Computed values

- Ag₂ZnSiS₄ (space group Pc), substitutional Cl on the S site (site 2 of 4), 1 of 16 replaced: HSE06 (remark: doubtful: it includes the strain energy of another functional's geometry) substitution energy 1.90 eV
- Ti₅Rh₃ (space group Im3̄m), substitutional Co on the Rh site, 1 of 12 replaced: r²SCAN substitution energy 1.37 eV
- MnHfF₆ (space group Fm3̄m), substitutional Ta on the Hf site, 1 of 4 replaced: r²SCAN-L (remark: doubtful: it includes the strain energy of another functional's geometry) substitution energy 4.66 eV
- Mg₂SiO₄ (space group P3̄m1), substitutional Be on the Si site, 1 of 6 replaced: PBEsol substitution energy 6.37 eV
- VNiP (space group P-62m), Ag substituting for Ni, 1 in 9: OFR2 (remark: doubtful: it includes the strain energy of another functional's geometry) substitution energy 3.00 eV
- V₅S₈ (space group C2/m), substitutional F on the S site (site 2 of 3), 1 of 16 replaced: PBEsol substitution energy -1.69 eV
- Y2Ni3TiGe4 (space group P-4m2), Mn substituting for Ni (8-fold site), 1 in 12: PBEsol (remark: doubtful) substitution energy 0.64 eV
- Al6Ge5 (space group R-3c), Ni substituting for Al, 1 in 24: r²SCAN substitution energy 0.88 eV